Computed values

## manganese nickel germanide (MnNiGe) [No. 194], moments alternating up-down-up-down
r²SCAN results
computed band gap: 0.0 eV

## C16H12N8Se2 [No. 2], P = 1.5 GPa
HSE06+D3 results
computed band gap: 2.8 eV

## strontium indium aluminum sulfide (SrInAlS4) [No. 125], with the lattice vectors of SrGaAlS4
GW (G0W0 from r2SCAN) results
computed band gap: 4.4 eV

## Sn3Ge12C [P3m1]
HSE results
computed band gap: 0.0 eV

## calcium zinc telluride (Ca2ZnTe3) [No. 71]
RS-DDH results
computed band gap: 1.3 eV

## In2Al5P5Sb2 [No. 160], under uniaxial strain of +1.5% in the [11-20] direction
HSE results
computed band gap: 0.8 eV

## americium(III) oxychloride (AmOCl), 2D form
GGA-PBEsol results
remark: doubtful
computed band gap: 0.0 eV

## Cu6AlSn [P-6m2], on the lattice of Cu6InSn
HISS results
computed band gap: 0.0 eV